Calculated properties

Within HSE06, TlSmS2 (space group #166) (remark: 4f levels left out) is found to have a theoretical band-gap energy of 2.0 eV.
NaMnVO4 (space group #62) was studied in r2SCAN+U+rVV10, where its formation enthalpy equals -2.3 eV/atom.
Within r2SCAN, Gd6IrAg2 (space group #189) is found to have a formation enthalpy of -0.3 eV/atom.
cesium nickel bromide (space group #194) was studied in r2SCAN, where its formation enthalpy equals -1.3 eV/atom.
Within r2SCAN, Ag3CuF6 (space group #128) is found to have a theoretical density of 6.20 g/cm³, a ΔE vs. competing phases of 15 meV atom⁻¹ and an atomization energy per atom of 3.21 eV/atom.
monoclinic sodium cobalt silicate was studied in r2SCAN+U, where its current spin polarization P (maximized over direction) equals 0.0 %, its largest altermagnetic splitting between spin-up and spin-down bands equals 0.00 eV, its average altermagnetic (AM) splitting of opposite-spin bands equals 0.000 eV and its energy gain of the most stable altermagnetic configuration over the lowest non-altermagnetic one equals -0.7 meV per magnetic atom.
Hf3Ir2Pt13Sn2 (space group #10) was studied in PBE, where its volume per atom equals 16 Å³ per atom.
Within r2SCAN, CuGeSiO5 (space group #44) is found to have a theoretical density of 2.94 g/cm³, a ΔE vs. competing phases of 66 meV atom⁻¹ and an atomization energy per atom of 5.27 eV/atom.
scheelite-type CaMoO4 (space group I41/a) was studied in r2SCAN, where its theoretical density equals 4.27 g/cm³, its ΔE vs. competing phases equals -186 meV atom⁻¹ and its atomization energy per atom equals 5.93 eV/atom. When it is measured, the density is 4.34 g/cm³ (powellite).
Within r2SCAN, CuPt-ordered InSb0.5As0.5 is found to have a volume per atom of 32 Å³ per atom.
CaMo2N2 (space group #166) was studied in r2SCAN, where its net magnetic moment μ equals 0.0 μ_B/atom.
RbMn2CuAs2 (space group #139) was studied in r2SCAN, where its largest atom-resolved magnetic moment equals 4.08 μB, its spontaneous magnetization equals 0.00 T and its energy of the lowest non-ferromagnetic order relative to the ferromagnetic state equals -367 meV per magnetic atom.